crystal; space group; system; method; remark; result
SrPd4Bi2; I4/mcm; neutral H interstitial, 28-atom cell, from the pure elements; GGA-PBEsol; -; formation energy 0.32 eV
MnVSe3; Pm; neutral Se vacancy (next to 3 V), 30-atom cell, from the pure elements; r²SCAN+rVV10; -; formation energy 2.16 eV
AlB2-type TiB2; P6/mmm; As substituting for Ti, 1 in 8; GGA-PBEsol; -; density of states within about 0.4 eV of the Fermi level 0.160 states/eV per atom
(001) VPd₂NiGe₂ surface; P2₁/m; 21.6 Å thick layer; GGA-PBEsol; -; work function 4.42 eV
Ba₂Sr₃SnS₆; C2; -; HSE; -; volume 29.0 Å³/atom
AuGeP₂; I4̄2d; neutral P monovacancy (VP), 32-atom supercell; HSE; -; density of states within about 0.4 eV of the Fermi level 0.346 states/eV per atom
(110) Ba₈Pt₃Pd₂ surface; C2/m; 22.9 Å thick layer; r²SCAN+rVV10+SOC; doubtful: the differences between the cells may be largely numerical noise or rounding; work function 2.32 eV
(100) Ca₂SnO₄ surface; Pbam; 8.6 Å thick layer; r²SCAN; -; surface energy 1.77 J/m2
Zn₅HgS₆; P1; -; PET-MAD-S 1.6+D3(BJ) (machine-learned potential); -; bulk modulus 82 GPa
(100) CaAg₂GaS₄ surface; I4̄2m; 10.2 Å thick layer; MACE-MPA-0 (machine-learned potential); -; surface energy 0.26 J/m2
SnGe₂SSe₅; Cm; -; r²SCAN+D3(BJ); -; "shear modulus (Hill average) 21.56 GPa; Young's modulus (Hill average) 54.08 GPa; energy of mixing from Sn3SSe5 and Ge3SSe5 in the P31m structure 12.79 meV/atom; Poisson's ratio (Hill average) 0.254"
CdSnGe2O7; Imma; neutral Sn-on-Cd antisite, 44-atom cell; BLYP; -; "calculated widest gap near the Fermi level 0.558 eV; calculated gap between filled and empty levels 0.341 eV"
Co₅Pd₄Ni; P3m1; -; PET-OMat-S (machine-learned potential); -; formation energy 0.08 eV/atom
ZrPtPd₄; F4̄3m; -; DFT-LDA; -; calculated band gap 0.00 eV
Pb₂Cl₅F; I4mm; -; GGA-PBEsol; -; "hole mass (harmonic mean over directions) 1.233 m_e; highest zone-centre vibration of the computed cell 352.0 cm⁻¹"
ZrZnInAl; Pmmm; Ag at the In position (AgIn), 1-in-8 replacement; r²SCAN+rVV10; -; density of states within about 0.4 eV of the Fermi level 0.265 states/eV per atom